First-principles data

Q: What does GGA-PBEsol give for Ga3Al2As4Sb (R3m) (+0.8% biaxial strain in the (0001) plane)?
A: The a-axis lattice constant is 4.107 Å, the c lattice constant is 49.76 Å, the crystal density is 4.692 g/cm^3, the nearest-neighbor distance averaged over all atoms is 2.473 Å, the minimum first-shell distance around Al is 2.469 Å and the maximum first-shell bond length around aluminum is 2.662 Å.

Task: estimate the GGA-PBEsol result for Fe9CoPd2 (P4/mmm) (-0.75% biaxial strain parallel to (001)).
Answer: a-axis lattice constant 3.965 Å, c lattice constant 9.081 Å, crystal density 9.005 g/cm^3, nearest-neighbor distance averaged over all atoms 2.473 Å, minimum first-shell distance around Pd 2.517 Å and maximum first-shell bond length around palladium 3.197 Å